We ran optPBE-vdW on Ba1 In6 Si2 in P4/mmm (on the lattice of BaIn6Al2) and found that its density of states within about 0.2 eV of the Fermi energy is 0.565 states/eV per atom.
When PtCo2PdNi4 in Pmmm (+1% uniaxial strain along [100]) is calculated with r2SCAN (remark: doubtful: the cells may be in different spin or electronic states, so their differences needn't come from the stated change), the density of states within about 0.2 eV of the Fermi energy is 1.029 states/eV per atom, the spin polarisation in the vicinity of the Fermi level is -74.83 % and the largest local magnetic moment (spin contribution) is 2.068 Bohr magnetons.
When B1 Mg3 N3 in P4/mmm (+1% uniaxial strain along [001]) is calculated with HSE12s, the calculated smallest direct gap is 1.726 eV.
We ran MACE-MPA-0 (machine-learned potential) on BaAg2Si in R3m and found that its lowest optical phonon frequency at Γ (imaginary shown as negative) is 58.47 cm-1.
We ran HSE06 on Ir7 Mn1 in I4/mmm and found that its density of states within about 0.4 eV of the Fermi energy is 0.639 states/eV per atom and its largest local magnetic moment (spin contribution) is 4.097 Bohr magnetons.
When Al4 Ba1 Ca1 Se4 Te4 in C222 (+1.5% uniaxial strain along [010]) is calculated with PBEsol, the calculated E_g is 1.99 eV.
We ran PBEsol+SOC on C15 YCo2 and found that its density of states within about 0.2 eV of the Fermi energy is 1.321 states/eV per atom, its largest local magnetic moment (spin contribution) is 0.995 Bohr magnetons and its maximum magnitude of the site-projected orbital moment is 0.075 Bohr magnetons.
When C18H10Se2 in P21/c is calculated with rVV10, the E_form is -0.02 eV/atom.